Calculated properties

Task: estimate the r²SCAN result for the (310) facet of GaNi3B (Pm-3m, no. 221) (nonmagnetic calculation).
Answer: electron work function 4.93 eV

Task: estimate the r²SCAN result for the (10-11) facet of AlGa2Li4 (R-3m, no. 166).
Answer: electron work function 2.80 eV

Q: What does GGA-PBEsol give for the (0001) facet of hexagonal niobium disilicide?
A: The electron work function is 4.08 eV.
In the lab, NbSi2 (P6222) shows a work function of 4.19 eV (298 K).

Task: estimate the r²SCAN result for the (10-16) facet of MoNb5B12 (P6/mmm, no. 191).
Answer: electron work function 4.43 eV

Task: estimate the r²SCAN+rVV10 result for the (114) facet of Ga2Au2Ba (I4/mmm, no. 139).
Answer: electron work function 3.16 eV

Task: estimate the r²SCAN result for the (221) facet of AlPtTa6 (Pm-3, no. 200).
Answer: electron work function 4.03 eV

Task: estimate the r²SCAN result for the (10-13) facet of Be3Ni2Co (P-3m1, no. 164) (nonmagnetic calculation).
Answer: electron work function 4.86 eV

Q: What does r²SCAN+rVV10 give for the (0001) facet of Au3Cs2Br (P-3m1, no. 164)?
A: The electron work function is 4.05 eV.

Task: estimate the r²SCAN result for the (10-11) surface of Ca2Cu3Zn8Al6 (R-3m).
Answer: electron work function 3.99 eV

Q: What does r²SCAN give for the (111) surface of Nb6InSb (Pm-3)?
A: The electron work function is 3.81 eV.

Q: What does r²SCAN give for the (101) facet of Al2MgSc (P4/mmm, no. 123)?
A: The electron work function is 3.68 eV.

Task: estimate the r²SCAN result for the (113) facet of ordered Hf0.5Ti0.5Pt2Zn (P4/mmm, no. 123).
Answer: electron work function 4.53 eV

Q: What does GGA-PBEsol give for the (112) facet of ordered Hf0.5Zr0.5Al3 (P4/mmm, no. 123)?
A: The electron work function is 4.00 eV.

Q: What does r²SCAN give for the (041) facet of NbYB4 (Pbam, no. 55)?
A: The electron work function is 3.84 eV.

Q: What does GGA-PBEsol give for the (110) facet of In3Li2Ge3 (Imm2, no. 44)?
A: The electron work function is 3.87 eV.

Q: What does r²SCAN give for the (11-20) facet of Ru3FeSi4 (R-3m, no. 166) (nonmagnetic calculation)?
A: The electron work function is 4.96 eV.

Q: What does GGA-PBEsol give for the (111) facet of In8AsO8 (Fm-3m, no. 225)?
A: The electron work function is 4.92 eV.

Q: What does r²SCAN+rVV10 give for the (312) facet of Sr3GeS2 (C2/m, no. 12)?
A: The electron work function is 2.35 eV.

Q: What does r²SCAN give for the (331) facet of TiB12 (Fm-3m, no. 225)?
A: The electron work function is 4.50 eV.

Q: What does r²SCAN give for the (211) facet of Ir3Ge7 (Im-3m, no. 229)?
A: The electron work function is 4.71 eV.

Task: estimate the r²SCAN result for the (21-30) facet of TlPd (P63/mmc, no. 194).
Answer: electron work function 4.03 eV

Task: estimate the r²SCAN result for the (0001) facet of Ge2Te3 (P-31m, no. 162).
Answer: electron work function 5.08 eV

Task: estimate the r²SCAN result for the (3-1-24) facet of Sc7Y6Te14 (R-3, no. 148).
Answer: electron work function 3.04 eV

Task: estimate the r²SCAN result for the (10-10) facet of yttrium arsenide (YAs) (P63/mmc, no. 194).
Answer: electron work function 4.15 eV